First-principles data

According to PBEsol on HSE06 geometries, tungsten replacing gallium (WGa) in zincblende gallium monoarsenide in F$\bar{4}$3m (charge +1, spin 1, about Td symmetry, nucleus: As with 4 Ga at 2.45 to 2.46 Å, 4.72 Å from the atom with the most spin, mean of 12 alike) (remark: the isotropic part lacks core polarization; in a test radical the isotropic part was over 25% off the all-electron value) has an isotropic ⁷⁵As hyperfine coupling a of 2.40 MHz and an axial ⁷⁵As hyperfine coupling b (A∥ = a + 2b) of 0.40 MHz.